Crystal	Space group	System	Theory	Remark	Result	expt.
Sr2Mg2O(BO3)2	No. 166	-	HSE06	-	computed minimum direct energy gap 3.81 eV	-
sodium iodide	No. 194	-	r²SCAN	-	incompressibility 13 GPa	NaI (rocksalt, Fm-3m): bulk modulus = 15.1 GPa (293 K)
LuMgFeO4	R3m	-	r²SCAN+U	-	incompressibility 160 GPa	-
RbHgCd2Te3	P42/mnm	-	r²SCAN	-	computed minimum direct energy gap 1.34 eV; computed band gap with SOC 1.23 eV	-
Ta2Nb2C3S2	No. 164	-	r²SCAN+rVV10	-	E_f -0.91 eV atom⁻¹	-
FeNiPt	No. 44	(015) face	r²SCAN	-	surface formation energy 2.14 J m⁻²	-
Sc2Co	No. 140	-	r²SCAN	-	ρ 4.40 g/cc; formation energy ΔEcp relative to the most competing phases 63 meV/atom; total density of states (TDOS) at EF 0.97 per eV per atom	-
PbSb2O6-type strontium metaantimonate	-	-	r²SCAN	-	ρ 5.42 g/cc; formation energy ΔEcp relative to the most competing phases -104 meV/atom; E_coh per atom 4.74 eV atom⁻¹	-
K8Ba4Y4Se11SI3Br	No. 6	-	r²SCAN	-	incompressibility 30 GPa	-
Ti5Ge2Si	No. 140	-	r²SCAN	-	incompressibility 145 GPa	-
PZT 75/25	No. 4	(011) face	r²SCAN	-	surface formation energy 0.91 J m⁻²	-
Ba3Mo4O12	Im-3m	-	r²SCAN+rVV10	-	E_f -2.61 eV atom⁻¹	-
BaSr2CaSnSeS4	P1	-	TASK	-	computed difference between the minimum direct gap and the fundamental gap with the TASK functional 0.02 eV	-
(BF3)(SOF2)(CF4)2	P1	(1-21) surface	r²SCAN+D4	perhaps lowered by a distortion	surface formation energy 0.07 J m⁻²	-
Ni5Ge4O13	No. 5	-	r²SCAN+U	the magnetic order is undecided	largest atomic magnetic moment 1.68 Bohr magnetons; magnetization 0.09 T; energy change from FM to the most stable non-FM ordering -42.4 meV per magnetic atom	-
Zn2AlTaN4	Pna21	-	HSE06	-	atomic volume 12.0 Å³/atom	-